Q: What does LDA give for Hf0.5Zr0.5O2 with the monoclinic P21/c structure, Al acceptors on 6.25% of the cation sublattice, O-site vacancies (1.56%) providing charge compensation (relaxed lattice parameters and positions (zero stress), one Hf15Zr15Al2O63 SQS, no configurational averaging) (remark: not checked against measurements)?
A: The direction-averaged optical permittivity is 5.02.

Q: What does PBEsol give for polar orthorhombic (Pca21) ZrO2 with Mo on 6.25% of the cation sites and compensating vacancies on 3.12% of the cation sites (stress-free, one quasi-random Zr29Mo2O64 cell) (remark: not checked against measurements)?
A: The direction-averaged optical permittivity is 5.72.

Task: estimate the HSE06 result for tetragonal (P42/nmc) HfO2 with La on 6.25% of the cation sites, compensating vacancies on 1.56% of the O sites and uncompensated vacancies on 3.12% of the O sites (stress-free, one quasi-random Hf30La2O61 cell) (remark: not checked against measurements; the tetragonal cell is distorted, and is tetragonal only on average).
Answer: direction-averaged optical permittivity 4.71

Task: estimate the HSE06 result for monoclinic (P21/c) HfO2 with Al on 3.12% of the cation sites and F on 1.56% of the anion sites (stress-free, one quasi-random Hf31AlO63F cell) (remark: not checked against measurements).
Answer: direction-averaged optical permittivity 4.21

Q: What does PBEsol give for tetragonal (P42/nmc) HfO2 with La on 6.25% of the cation sites and compensating vacancies on 1.56% of the O sites (clamped to the polar phase's (111) plane at +2% biaxial strain, in its own lowest orientation, one quasi-random Hf30La2O63 cell) (remark: not checked against measurements; the tetragonal cell is distorted, and is tetragonal only on average)?
A: The direction-averaged optical permittivity is 5.07.

Task: estimate the PBEsol result for polar orthorhombic (Pca21) ZrO2 with Al on 3.12% of the cation sites, Ga on 3.12% of the cation sites and compensating vacancies on 1.56% of the O sites (stress-free, one quasi-random Zr30AlGaO63 cell) (remark: not checked against measurements).
Answer: direction-averaged optical permittivity 5.41

Task: estimate the PBEsol result for Sr-doped, O-deficient tetragonal HfO2 (P42/nmc) with Sr on 3.12% of cation sites and compensating vacancies on 1.56% of O sites (-3% biaxial strain relative to the polar phase's (111) plane, lowest-energy orientation for this phase, one Hf31SrO63 SQS cell) (remark: not checked against measurements; the tetragonal cell is distorted, and is tetragonal only on average).
Answer: direction-averaged optical permittivity 4.99

Q: What does r2SCAN give for P42/nmc ZrO2 containing 6.25 cation% Y, 3.12 cation% Si and compensating vacancies on 1.56% of O sites (relaxed lattice parameters and positions (zero stress), one Zr29Y2SiO63 SQS, no configurational averaging) (remark: not checked against measurements)?
A: The direction-averaged optical permittivity is 4.90.

Q: What does HSE06 give for cation-codoped polar orthorhombic Hf0.5Zr0.5O2 containing Ge (3.12% of cation sites) and Ti (3.12% of cation sites) (relaxed lattice parameters and positions (zero stress), one Hf15Zr15GeTiO64 SQS, no configurational averaging) (remark: not checked against measurements)?
A: The direction-averaged optical permittivity is 4.57.

Q: What does r2SCAN give for Sr-doped, O-deficient tetragonal Hf0.5Zr0.5O2 (P42/nmc) with Sr on 3.12% of cation sites and compensating vacancies on 1.56% of O sites (-1% biaxial strain relative to the polar phase's (111) plane, lowest-energy orientation for this phase, one Zr16Hf15SrO63 SQS cell) (remark: not checked against measurements; the tetragonal cell is distorted, and is tetragonal only on average)?
A: The direction-averaged optical permittivity is 4.84.

Q: What does LDA give for tetragonal (P42/nmc) Hf0.5Zr0.5O2 with Be on 3.12% of the cation sites and compensating vacancies on 1.56% of the O sites (clamped to the polar phase's (111) plane at +2% biaxial strain, in its own lowest orientation, one quasi-random Zr16Hf15BeO63 cell) (remark: not checked against measurements; the tetragonal cell is distorted, and is tetragonal only on average)?
A: The direction-averaged optical permittivity is 5.23.

Task: estimate the LDA result for the tetragonal polymorph of ZrO2 (P42/nmc) with cerium replacing 25% of the host cations (relaxed lattice parameters and positions (zero stress), one Zr24Ce8O64 SQS, no configurational averaging) (remark: not checked against measurements).
Answer: direction-averaged optical permittivity 6.21

Task: estimate the PBEsol result for Al-Mo co-doped m-ZrO2 (P21/c), 12.5 cat% Al and 6.25 cat% Mo (relaxed lattice parameters and positions (zero stress), one Zr26Al4Mo2O64 SQS, no configurational averaging) (remark: not checked against measurements).
Answer: direction-averaged optical permittivity 5.33

Task: estimate the r2SCAN result for the tetragonal polymorph of Hf0.5Zr0.5O2 (P42/nmc) with silicon replacing 6.25% of the host cations (0% biaxial strain relative to the polar phase's (001) plane, lowest-energy orientation for this phase, one Hf15Zr15Si2O64 SQS cell) (remark: not checked against measurements; the tetragonal cell is distorted, and is tetragonal only on average).
Answer: direction-averaged optical permittivity 4.73

Q: What does r²SCAN+rVV10 give for monoclinic (P21/c) HfO2 with Be on 6.25% of the cation sites and compensating vacancies on 3.12% of the O sites (stress-free, one quasi-random Hf30Be2O62 cell) (remark: not checked against measurements)?
A: The direction-averaged optical permittivity is 4.41.

Q: What does r²SCAN+rVV10 give for tetragonal (P42/nmc) Hf0.5Zr0.5O2 with Sr on 6.25% of the cation sites and compensating vacancies on 3.12% of the O sites (clamped to the polar phase's (001) plane at 0% biaxial strain, in its own lowest orientation, one quasi-random Hf15Zr15Sr2O62 cell) (remark: not checked against measurements; the tetragonal cell is distorted, and is tetragonal only on average)?
A: The direction-averaged optical permittivity is 4.78.